Crystal  Case  Functional  Hirshfeld charge q(Cu) [e]  Hirshfeld charge on the N,N'-dimethyl-2,4-pentanediiminato ligand [e]  net Hirshfeld charge on the coordinated SMe₂ [e]  Hirshfeld spin population ρ_spin(Cu)  Hirshfeld spin population on the N,N'-dimethyl-2,4-pentanediiminato ligand  Hirshfeld spin population on the dimethyl sulfide ligand
gaseous Cu(nacnac)(SMe2)⁺  doublet, cation of: (dimethyl sulfide)(N,N'-dimethyl-2,4-pentanediiminato)copper  ωB97X-D3(BJ)  0.33  0.43  0.24  0.05  0.94  0.00